{"compound": "In3GaTe2SeS", "space_group": "Cm", "method": "PBEsol+D3(BJ)", "remark": "doubtful: it includes the strain energy of another functional's geometry", "E_mix (ref. In3GaTe2Se2 and In3GaTe2S2, both Cm) [meV/atom]": -0.714}